Calculated properties

Compound & Space group & System & Theory & Remark & Highest zone-center phonon [cm⁻¹] \\
\hline
CaMgTe4 & #14 & - & GGA-PBE & without LO-TO splitting & 207 \\
Pb2SSe & #166 & +0.75% biaxial strain in the (0001) plane & GGA-PBE & without LO-TO splitting & 180 \\